HISS run on AgBiNi3Sn2(010) (Cm), 10.4-Å-thick slab (remark: doubtful: it includes the strain energy of another functional's geometry) finished: surface formation energy = 0.99 J/m²
BEEF-vdW run on AgCu2Pt(11-20) (R-3m), 5.4-Å-thick slab (remark: doubtful: it includes the strain energy of another functional's geometry) finished: surface formation energy = 1.36 J/m²